Simulation summary

The (001) surface of Zr2TiN3 (space group I4/mmm) (13.5 Å film) was studied in GGA-PBE, where its WF equals 2.2 eV.

A freestanding sheet of ordered Sn<sub>0.25</sub>Ge<sub>0.75</sub>C was studied in GGA-PBEsol, where its conduction band minimum below the vacuum level equals 2.8 eV.

NiPdPt<sub>2</sub>Si<sub>4</sub> (space group Pm) was studied in GGA-PBE, where its length of lattice vector a equals 5.491 Å, its cell length b equals 3.544 Å and its length of lattice vector c equals 5.975 Å.

A freestanding sheet of Mo<sub>3</sub>SeS<sub>5</sub> was studied in GGA-PBE (remark: doubtful), where its conduction band minimum below the vacuum level equals 3.9 eV.

A neutral vacant O site in rutile-type SiO<sub>2</sub> (-3.6% biaxial (001) strain, 24-atom supercell, Si-rich conditions) was studied in GGA-PBE, where its energy of formation equals 2.3 eV.

Within GGA-PBEsol, the (110) surface of L10 NiCo (6.9 Å thick) is found to have a mean nearest-neighbor separation of 2.368 Å, a slab thickness between the outermost nuclei of 5.056 Å and a minimum interatomic distance of 2.352 Å.

TaFeSe<sub>4</sub> (space group Cm) was studied in optB88-vdW, where its near-Fermi-level density of states (DOS, window half-width ≈ 0.2 eV) equals 0.307 states/eV per atom.

The (010) surface of ordered Ta<sub>0.5</sub>Nb<sub>0.5</sub> (space group Cmmm) (18.5 Å thick) was studied in r²SCAN, where its near-Fermi-level density of states (DOS, window half-width ≈ 0.2 eV) equals 1.292 states/eV per atom.

The (100) surface of Ti<sub>6</sub>CN<sub>5</sub> (space group C2/m) (9.0 Å thick) was studied in GGA-PBE, where its near-Fermi-level density of states (DOS, window half-width ≈ 0.2 eV) equals 0.423 states/eV per atom.

Within PBE+D3, Ga<sub>4</sub>In<sub>2</sub>AsN<sub>5</sub> (space group Cm) is found to have a cell volume per atom of 15 A^3/atom.

Within GGA-PBEsol, the (11-20) surface of ordered Mg<sub>0.5</sub>Cd<sub>0.5</sub>S (space group P3m1) (6.1 Å thick) is found to have a conduction band minimum below the vacuum level of 3.6 eV.

VMnAlB2 (space group Amm2) was studied in SevenNet-0 (machine-learned potential), where its G<sub>Hill</sub> equals 58.19 GPa, its VRH-averaged elastic modulus E equals 160.0 GPa, its Poisson's ratio ν<sub>H</sub> in the Hill approximation equals 0.375, its longitudinal sound speed in the polycrystalline material equals 7.395 km/s, its polycrystalline shear wave velocity equals 3.311 km/s and its Debye temperature from elastic constants equals 522.0 K.

The (100) surface of FeNi<sub>3</sub> (space group I4/mmm) (3.5 Å thick) was studied in DFT-LDA, where its surface energy γ equals 3.3 J/m².

The (11-20) surface of Y<sub>3</sub>Si<sub>2</sub>I (space group P-3m1) (4.1 Å thick) was studied in GGA-PBEsol, where its mean nearest-neighbor separation equals 2.740 Å, its slab thickness between the outermost nuclei equals 2.286 Å and its minimum interatomic distance equals 2.638 Å.

Within PET-MAD-S 1.6+D3(BJ) (machine-learned potential), AlBN<sub>2</sub> (space group P3m1) is found to have a cell volume per atom of 8 A^3/atom.

ScLaY<sub>2</sub>Si<sub>4</sub>O<sub>14</sub> (space group C2) was studied in RPBE (remark: doubtful: it includes the strain energy of another functional's geometry), where its ΔH<sub>mix</sub> relative to YScSi<sub>2</sub>O<sub>7</sub> (C2) and YLaSi<sub>2</sub>O<sub>7</sub> (C2) equals 19.94 meV per atom.